PET-MAD-S 1.6 (machine-learned potential) run on Al2GaN4Sc in Pm, biaxial ε∥ = +0.8%, (001) plane finished: energy relative to the unstrained cell = 1.482 meV/atom, mean in-plane stress, positive in tension = 2.542 GPa